r²SCAN predicts that BeZnTeSe in P1 has an average volume per atom of 22.7 Å3/atom.

LDA predicts that Mg2ZnSSe2 in P3m1 has a calculated minimum direct band gap of 1.750 eV.

LDA gives Ti3Mo2Si3C8 in P3m1 a density of states within about 0.4 eV of the Fermi energy of 0.357 states/eV per atom.

PBEsol gives RhAg2 in I4/mmm a density of states within about 0.2 eV of the Fermi energy of 0.994 states/eV per atom, a mean Fermi velocity ⟨v_F⟩ of 3.595 10⁵ m/s, a spin polarization near the Fermi level of -19.72 %, a VRH shear modulus G of 52.05 GPa, a Young's modulus E in the Hill approximation of 140.9 GPa and an elastic stiffness constant C11 of 252.8 GPa.

r2SCAN+D3(BJ) gives InAl5As3P3 in P3m1 (-2% biaxial strain in the (0001) plane) a strain energy per atom of 10.39 meV/atom and a mean in-plane stress σ_∥ (positive = tensile) of -3.791 GPa.

r²SCAN gives Ga3BP4 in Pmm2 an average volume per atom of 17.9 Å3/atom.

PBEsol predicts that Ir5Al3 in Cmmm (on the lattice of Pt5Al3) has a density of states within about 0.2 eV of the Fermi energy of 0.830 states/eV per atom.

r²SCAN gives KNa2SbSe3S in Cm a hole effective mass (harmonic mean over directions) of 1.073 m0, a VRH shear modulus G of 10.77 GPa, a Young's modulus E in the Hill approximation of 25.69 GPa, a Poisson's ratio ν_H in the Hill approximation of 0.193 and a longitudinal acoustic velocity (polycrystalline average) of 2.844 km/s.

PBEsol gives TiNi2P2 in I4/mmm an average volume per atom of 12.0 Å3/atom.

PET-OMAD-S (machine-learned potential) gives Ba2AgAu4Sb3 in P-4m2 a softest optical mode frequency at q = 0 (negative if unstable) of -40.18 cm-1.

PBEsol gives LaInAl in P63/mmc (remark: doubtful) a density of states within about 0.2 eV of the Fermi energy of 0.579 states/eV per atom and a c-axis unscreened plasma energy of 4.758 eV.

PET-OMat-S (machine-learned potential) gives ZrMo2SiC4 in P3m1 (+1% biaxial strain in the (10-10) plane) an average volume per atom of 13.2 Å3/atom.

r²SCAN gives ZrSi3CGe3 in Pmm2 (remark: without LO-TO splitting) a top zone-centre optical mode of 702 cm-1.

PBEsol gives BaAu4ZnIn in I-4m2 a density of states within about 0.2 eV of the Fermi energy of 0.369 states/eV per atom, a VRH shear modulus G of 25.39 GPa, a Young's modulus E in the Hill approximation of 69.52 GPa, an elastic stiffness constant C11 of 129.8 GPa, an elastic stiffness constant C12 of 81.63 GPa and an elastic stiffness constant C13 of 56.41 GPa.

r²SCAN predicts that Mo3Ru in Pm-3n has an average volume per atom of 15.2 Å3/atom.

HSE06 predicts that CsK2RbAu2P2 in Pm (+1% biaxial strain in the (001) plane) has a calculated bandgap energy of 1.51 eV.

PBEsol predicts that CaSi2 in P4332 has a longitudinal acoustic velocity (polycrystalline average) of 6.158 km/s, a polycrystalline shear wave velocity of 2.905 km/s and a Debye temperature (elastic) of 352.6 K.

HSE06 gives Y4SeS3Te2 in C2 a mass per unit volume of 4.256 g/cm³, an average nearest-neighbour interatomic distance of 2.790 angstrom, a cell length a of 6.856 angstrom, a lattice constant b of 13.48 angstrom, a lattice parameter c of 6.856 angstrom and a lattice angle β of the conventional cell of 104.5 °.

HSE06 gives TiMo3N4 in P-6m2 a calculated bandgap energy of 0.00 eV.

AM05 gives RbIBr2 in R-3m an elastic stiffness constant C13 of 5.82 GPa, an elastic stiffness constant C33 of 16.91 GPa, an elastic stiffness constant C44 of 4.80 GPa, a Poisson's ratio ν_H in the Hill approximation of 0.339, a longitudinal acoustic velocity (polycrystalline average) of 1.996 km/s and a polycrystalline shear wave velocity of 0.984 km/s.

r2SCAN+D3(BJ) gives Te4As3PI4 in P3m1 (remark: doubtful) a CBM effective mass of 1.04 m0.

PBEsol gives BaZrO3 in I4/mcm (+3% shear strain between [110] and [001]) a static ε_r of 53.8. Experiment gives unstrained BaZrO3 (perovskite, Pm-3m) a static permittivity of 43 (298 K).

PBEsol predicts that NbCoNiAl in F-43m (-1% uniaxial strain along [111]) has an average volume per atom of 12.8 Å3/atom.

PBEsol gives β-BaZrF6 a softest optical mode frequency at q = 0 (negative if unstable) of 29.26 cm-1.

SevenNet-0 (machine-learned potential) gives MgCd4O5 in I4/m a bulk modulus B_0 of 136 GPa.

PBEsol predicts that KAgCdSeS in P-1 has a CBM effective mass of 0.37 m0.

PBEsol predicts that CoSi in Immm (+3.38% shear strain between [010] and [001]) has a softest optical mode frequency at q = 0 (negative if unstable) of 173.2 cm-1.

PBEsol predicts that Sn5S2Se2Te in R3m (+2.4% biaxial strain in the (10-10) plane) has a softest optical mode frequency at q = 0 (negative if unstable) of -47.15 cm-1.

r²SCAN predicts that Mg2HgZn3Se6 in P3m1 has a mass per unit volume of 5.092 g/cm³, an average nearest-neighbour interatomic distance of 2.499 angstrom, a cell length a of 4.121 angstrom, a lattice parameter c of 20.38 angstrom and an average Se-site bond length (4 nearest neighbors) of 2.534 angstrom.

LDA gives Rb2LiAsF6 in Fm-3m (remark: doubtful: it includes the strain energy of another functional's geometry) a heat of formation of -2.74 eV/atom.

PBEsol predicts that CsLaTe2 in P63/mmc has an elastic stiffness constant C13 of 18.42 GPa, an elastic stiffness constant C33 of 45.28 GPa, an elastic stiffness constant C44 of 17.31 GPa, a Poisson's ratio ν_H in the Hill approximation of 0.275, a longitudinal acoustic velocity (polycrystalline average) of 2.937 km/s and a polycrystalline shear wave velocity of 1.635 km/s.

r²SCAN predicts that chalcopyrite CdSiAs2 has an average volume per atom of 24.0 Å3/atom.